First-principles data

According to GGA-PBEsol, LaIrPt (Imma) has a lowest optical phonon at the zone centre (negative if imaginary) of 58.81 cm⁻¹, an electron-phonon coupling constant λ of 0.470 and an electrons' mean free path at 300 K of 3.812 nm.
According to r²SCAN, MoRu₃ (Pmmn) has a density of states within about 0.2 eV of the Fermi level of 0.940 states/eV per atom and an energy relative to the P63/mmc structure of 18.80 meV/atom.
At the MN15 level, LiCd₂AlSe₄ (I4̄2m) shows a calculated smallest direct gap of 3.819 eV.
At the r²SCAN level, Ti₄NbWAl₆ (C2/m) shows a volume of 15.9 Å³ per atom.
At the PET-OMat-S (machine-learned potential) level, TiAl3-type Pd₃In (I4/mmm) (at 5 GPa) (remark: without LO-TO splitting) shows a top optical phonon of 207 cm⁻¹.
According to GGA-PBEsol, Hg₅S₂Se₃ (I4̄m2) has a lowest optical phonon at the zone centre (negative if imaginary) of 18.02 cm⁻¹, a mean lattice thermal conductivity at 300 K of 0.885 W/(m K), a lattice thermal conductivity across the c axis at 300 K of 0.934 W/(m K) and a mean lattice thermal conductivity at 300 K with a single isotope of each element of 0.888 W/(m K).
According to r²SCAN, CsCd4P2As (P4/mmm) has a density of 5.521 g/cm³, a mean distance to the nearest neighbour of 2.814 Å, a lattice constant a of 4.470 Å, a lattice constant c of 10.83 Å and a mean distance from the Cd site to its 4 nearest neighbours of 2.745 Å.
At the GGA-PBEsol level, TiNiC (P-62m) shows a lowest optical phonon at the zone centre (negative if imaginary) of 155.4 cm⁻¹.